DFT results

[ωB97M-V/SMD//B3LYP-D4] rupture of the Si–O bond of Si(OH)₃-OSiH₃ (a molecular model of SiO₂) on water attack assisted by 1,2-diaminoethane in aqueous medium, 3 further explicit waters, etchant at 1 mol/L, an alternative to the lowest path found, associative path (remark: this method missed its lab check): activation free energy at 25 °C (largest rise from the reactants or any earlier minimum) = 56.5 kJ/mol
[PBEsol] Mo in Im-3m, atomic N_ads on the (110) face, unreconstructed, with the step along [1-11], on the vicinal (5 4 -1) surface with terraces 11.5 Å wide, one N per 8.1 Å of step, with N at the step, bonded to 2 Mo of the step's edge: vertical position with respect to the bulk-terminated step edge (positive upward) = 0.98 Å, lateral offset from the unrelaxed step edge toward the lower terrace = 0.59 Å, minimum N-Mo distance = 1.86 Å
[r2SCAN+rVV10//rev-vdW-DF2] TiN(100) slab, N/Ti-terminated, with adsorbed atomic C (remark: the same calculation in rev-vdW-DF2 missed its lab check): formation energy referenced to gas-phase CH₄ and H₂ = 3.34 eV
[RPBE] 2-atom copper cluster on the (111) surface of platinum, lowest form found, unreacted with the surface (remark: the same calculation in r2SCAN+rVV10 missed its lab check): cluster binding energy per atom vs. separated adatoms on the surface (positive = bound) = 0.02 eV, binding energy of one atom to the rest of the adsorbed cluster, relative to an isolated adatom (positive if bound) = 0.05 eV, energy per atom relative to the bulk metal = 0.23 eV, Eb = (E_slab + n E_atom − E_cluster/slab)/n = 2.81 eV
[HSE06] MgO, niobium replacing magnesium, in its lowest form at each charge (remark: the supercell may bias an open shell's anisotropy; not checked against measurements): lowest eigenvalue of the elastic dipole tensor in charge state +1, with the Fermi level at the VBM (positive for lattice expansion) = 6.1 eV, elastic dipole P_mid (intermediate eigenvalue, positive for outward expansion of the crystal), charge +1, EF = VBM = 6.1 eV, largest principal value of the elastic dipole tensor in charge state +1 with the Fermi level at the VBM (positive for lattice expansion) = 8.4 eV
[RPBE ΔSCF on r2SCAN+rVV10 geometries] bare W(110) surface, O atom (in CO; bonded to C) of reacted CoCp(CO)2 (split into C6H5CoO (on W) and CO (on W)), coverage 0.88 per nm² (remark: its lab check passed, but had no case like this; other products may be lower): O 1s binding energy (referenced to the Fermi level, calibrated to one measured line) = 531.10 eV
[r2SCAN with HSE06 band edges] ZrO2 in Pca21, Re on Zr's site, with the pure elements as reservoirs (remark: not checked against measurements): formation energy (EF = Eg/2) = 7.38 eV, energetically most favorable charge state, Fermi level halfway between VBM and CBM = 1 e
[r2SCAN] amorphous InGaZnO4 (cooled at 270 K/ps), Zn atom (bonded to 4 O; 2.47 Å from the defect) at interstitial H (charge +1; as a hydroxyl; nearest metals Ga at 2.4 Å, Zn at 2.5 Å, Zn at 2.6 Å, In at 2.9 Å and Zn at 2.9 Å) (remark: such values missed their lab check; a learned potential made the glass; includes a lasting rearrangement of the glass): zinc-67 quadrupolar coupling C_Q = -16.9 MHz, asymmetry ηQ of the quadrupole coupling tensor = 0.45
[r2SCAN] interstitial F at the coincidence interface of Si-terminated CoSi2(111) with Ta-terminated WC-type TaN(0001), most stable interstitial site, one solute atom per 0.86 nm², matched at 7:12 surface cells, rotated by 10.9°, TaN strained by -2.2% and -2.2% (remark: not checked against measurements; an idealized interface, with no sites tried inside the TaN): ΔE for moving the solute from an interstitial site in bulk CoSi₂ to the segregation site (negative = downhill) = -2.19 eV
[DD-r2SCAN] bixbyite In₂O₃, defect pair of a native oxygen interstitial and a native oxygen interstitial, in its lowest form at each charge (remark: the supercell may bias an open shell's anisotropy; not checked against measurements): lowest eigenvalue of the elastic dipole tensor in charge state +1, with the Fermi level at the VBM (positive for lattice expansion) = 13.9 eV, elastic dipole P_mid (intermediate eigenvalue, positive for outward expansion of the crystal), charge +1, EF = VBM = 20.1 eV, largest principal value of the elastic dipole tensor in charge state +1 with the Fermi level at the VBM (positive for lattice expansion) = 26.0 eV
[r2SCAN] amorphous indium zinc oxide with an atomic In:Zn ratio of 1:2, Zn atom (bonded to 4 O; 3.57 Å from the defect) at an O vacancy holding one H (charge +1; as H on metal; the missing O was bonded to 1 In and 3 Zn; nearest metals Zn at 1.6 Å, Zn at 2.3 Å, In at 2.3 Å, Zn at 2.9 Å and Zn at 3.6 Å) (remark: not checked against measurements; a learned potential made the glass; includes a lasting rearrangement of the glass; without the cell's charged background, about 0.2 eV higher per unit of positive charge; with the core hole its sign may differ): Zn 1s binding energy shift in the initial-state approximation, relative to the Zn mean in the pristine film = -0.13 eV, defect-induced initial-state shift in the Zn 1s binding energy of the same atom = 0.02 eV
[r2SCAN+rVV10] β-Si₃N₄(0001) with NH₂ and NH coverages of 6.0 and 6.0 nm⁻², etch step (*N)2(*NH)SiF + NH3(g) → (*N)2SiF(NH2)···*NH2 (NH3 adding across the Si-N back bond (to *NH)), 1.50 nm² cell (remark: charges from the smooth valence density): total Bader charge Q of the gas-derived atoms in the TS structure = -0.10 e, q_Bader summed over the atoms from the gas (adsorbed product state) = -0.27 e